{"formula": "FePdCu2 intermetallic", "sg": "P4mm, no. 99", "case": "+2% uniaxial strain along [100], other dimensions held", "xc": "WC", "electronic density of states near the Fermi level (within about 0.2 eV) [states/eV per atom]": 0.611, "average band velocity magnitude at EF [10⁵ m/s]": 4.151, "spin polarization near EF [%]": -47.53, "largest local magnetic moment (spin contribution) [μB]": 2.881}
{"formula": "TiRuCoGa", "sg": "F-43m", "case": "at 4 GPa", "xc": "LDA", "electronic density of states near the Fermi level (within about 0.2 eV) [states/eV per atom]": 0.129}
{"formula": "BaAgGa3 intermetallic", "sg": "I4mm, no. 107", "case": "+1.6% biaxial strain in the (001) plane", "xc": "BLYP", "electronic density of states near the Fermi level (within about 0.2 eV) [states/eV per atom]": 0.510, "average in-plane normal stress (+ tensile, − compressive) [GPa]": 0.744}
{"formula": "ZrNi2Si2", "sg": "I4/mmm", "xc": "HSE06", "electronic density of states near the Fermi level (within about 0.2 eV) [states/eV per atom]": 0.365}
{"formula": "barium ruthenium zinc nitride (Ba2RuZnN)", "sg": "P4/mmm, no. 123", "xc": "MS0", "electronic density of states near the Fermi level (within about 0.2 eV) [states/eV per atom]": 0.531}
{"formula": "zirconium titanium oxide (Zr3TiO)", "sg": "Pm-3m, no. 221", "xc": "HISS", "electronic density of states near the Fermi level (within about 0.2 eV) [states/eV per atom]": 0.560, "VRH shear modulus G [GPa]": 93.61, "isotropic Young's modulus in the Voigt–Reuss–Hill (VRH) scheme [GPa]": 231.8, "elastic stiffness constant C11 [GPa]": 248.6, "elastic stiffness constant C12 [GPa]": 96.84, "elastic stiffness constant C44 [GPa]": 107.7}
{"formula": "MgZrIrCo", "sg": "F-43m", "xc": "LDA", "electronic density of states near the Fermi level (within about 0.2 eV) [states/eV per atom]": 0.367, "average band velocity magnitude at EF [10⁵ m/s]": 3.351}
{"formula": "CaZrPt2Al", "sg": "I-4m2", "xc": "r2SCAN+SOC", "electronic density of states near the Fermi level (within about 0.2 eV) [states/eV per atom]": 0.700}